DFT results

Compound & Symmetry & System & Method & Remark & Result & measured \\
\hline
Sc2Ir & Fd-3m, cubic & point defect Hf_Sc (6-fold site), 1 in 16 & r2SCAN meta-GGA & - & ΔE_sub -0.19 eV & - \\
CdI2-type VBr2 & P-3m1, trigonal & freestanding sheet, 2 layers & LDA (VWN) & not the ground state & maximum spin magnetic moment on a single atom 2.598 Bohr magnetons & - \\
BaFeRhP2 & I-4m2, tetragonal & - & MACE-MPA-0 (machine-learned potential) & - & atomic volume 19.3 A^3/atom & - \\
ordered Cd0.25Zn0.75S0.5Se0.5 & Cm, monoclinic & point defect Au_Cd, 1 in 4 & r2SCAN meta-GGA & - & a 13.25 Å; unit-cell parameter b 3.960 Å; unit-cell parameter c 6.887 Å; mean distance between the dopant and its 4 nearest neighbours 2.532 Å; relative change in volume per atom -0.910 % & - \\
Ti4RhAl3 & P1 & - & GGA-PBEsol & - & atomic volume 15.6 A^3/atom & - \\
Ga6AlP3As4 & Imm2, orthorhombic & neutral point defect Vac_Ga (site 6 of 6), 28-atom cell, from the pure elements & WC & doubtful: it includes the strain energy of another functional's geometry & energy of formation 3.65 eV & - \\
Ca3Y3P3Te2S & Cm & - & GGA-PBEsol & - & E_f -1.64 eV per atom & - \\
HgSbP & P3m1, trigonal & (11-20) surface plane, 9.6 Å film & GGA-PBEsol & - & EA 4.23 eV & - \\
ordered WS0.25Te1.75 & P3m1, trigonal & neutral point defect Vac_Te (site 7 of 7), 36-atom cell, from the pure elements & MACE-MPA-0 (machine-learned potential) & doubtful: it includes the strain energy of another functional's geometry & energy of formation 2.00 eV & - \\
InGaNAs & Pmc21, orthorhombic & (110) surface plane, 13.2 Å film & HISS+SOC & - & ionisation energy 5.77 eV & - \\
CoPd3Zn4 & P4/mmm & - & SOGGA & - & atomic volume 13.0 A^3/atom & - \\
NiB & Pnma, orthorhombic & - & GGA-PBEsol & - & E_f -0.30 eV per atom & NiB (orthorhombic, Cmcm): formation enthalpy -46.4 kJ/mol (298 K) \\
ZrS2Br2 & P-1, triclinic & - & DFT-LDA & - & directionally averaged hole effective mass (harmonic mean) 1.531 m_0 & - \\
ScMn6Ge6 & P6/mmm, hexagonal & point defect Sb_Ge (site 3 of 3), 1 in 18 & r2SCAN meta-GGA & - & DOS near EF (about ±0.4 eV) 0.386 states/eV per atom; electron spin polarization in an energy window around EF -8.46 %; total magnetic moment per cell 38.05 Bohr magnetons; maximum spin magnetic moment on a single atom 2.475 Bohr magnetons & - \\
ZnIn2S4 & - & point defect Hg_In (4-fold site) in a sheet, 1 in 8 & HSE06 hybrid DFT & doubtful & work function 6.23 eV & - \\
A15 V3Ni & - & point defect Al_Ni, 1 in 8 & r2SCAN meta-GGA & - & a 4.652 Å; mean distance between the dopant and its 12 nearest neighbours 2.616 Å; relative change in volume per atom 1.061 % & - \\
MoVS4 & - & neutral point defect Va_S (next to 2 Mo and 1 V) in a sheet, 36-atom cell & N12 & - & work function 5.62 eV & - \\
Nb5Cr4Fe & P4/mmm & - & PBEsol+DMFT & - & long-time d-shell moment in the paramagnet (maximum over sites) 0.478 Bohr magnetons; largest unscreened (instantaneous) d-shell local moment 2.000 Bohr magnetons; mass enhancement m*/m 1.356 & - \\
ScPt6Al & P4/mmm & Ag substituting for Pt (next to 4 Al and 8 Pt), 1 in 24 & GGA-PBEsol & - & ΔE_sub 0.69 eV & - \\
Nb5WMn4 & P4/mmm & (101) surface, 12.0 Å film & vdW-DF2 & - & magnetization M 0.32 Bohr magnetons per atom & - \\
ordered AlP0.125As0.875 & R3, rhombohedral & - & r²SCAN+D3(BJ)-ATM & - & theoretical widest gap in the density of states around EF 0.879 eV; theoretical energy separation between the highest filled and lowest empty states 0.879 eV & - \\
Zr3O & P-31c, trigonal & - & DFT-LDA & doubtful: it includes the strain energy of another functional's geometry & E_f -1.58 eV per atom & - \\
Ni5GeSi & P4/mmm, tetragonal & point defect Zn_Ge, 1 in 4 & r2SCAN meta-GGA & - & DOS near EF (about ±0.4 eV) 0.765 states/eV per atom & - \\
NbAu2 & I4/mmm, tetragonal & point defect Hf_Nb, 1 in 9 & HSE06 hybrid DFT & - & ΔE_sub -1.12 eV & - \\
Hf3Pd2NiGaAl2 & Amm2, orthorhombic & (010) surface plane, 12.2 Å film & HSE06 hybrid DFT & - & DOS near EF (about ±0.2 eV) 0.437 states/eV per atom & - \\
MgTiNi & P4/nmm, tetragonal & (100) surface plane, 4.5 Å film & GGA-PBEsol & - & theoretical band-gap energy 0.00 eV & - \\
FeCoPt4Ni2 & I4/mmm, tetragonal & (100) surface plane, 9.5 Å film & r2SCAN meta-GGA & - & work function 5.12 eV & - \\
ordered Hg0.5Zn0.5S0.5Te0.5 & P63mc, hexagonal & point defect As_Te, 1 in 8 & AM05 & - & theoretical energy separation between the highest filled and lowest empty states 0.000 eV & - \\
Ba2PdCuAl6 & R-3m, rhombohedral & neutral point defect Vac_Cu, 40-atom cell & TASK & - & DOS near EF (about ±0.4 eV) 0.265 states/eV per atom & - \\
LaZnIn & P31m & Cd substituting for Zn (next to 3 In and 6 La), 1 in 9 & GGA-PBEsol & - & DOS near EF (about ±0.4 eV) 0.697 states/eV per atom & - \\
Rb2TiF5 & Immm, orthorhombic & (010) surface plane, 12.6 Å film & HSE06 hybrid DFT & doubtful: it includes the strain energy of another functional's geometry & surface energy σ 0.48 J/m2 & - \\
VMnGa & I4mm, tetragonal & (100) surface plane, 11.8 Å film & GGA-PBEsol & doubtful & average distance from each atom to its closest neighbor 2.409 Å; distance between the top and bottom atomic planes of the slab 10.66 Å; minimum nearest-neighbour distance 2.208 Å & - \\